Calculated properties

Q: What does WC give for the (001) face of karrooite (MgO₅Ti₂) in Cmcm, #63 (10.1 Å film) (remark: doubtful: it includes the strain energy of another functional's geometry)?
A: The surface energy is 1.4 J/m^2.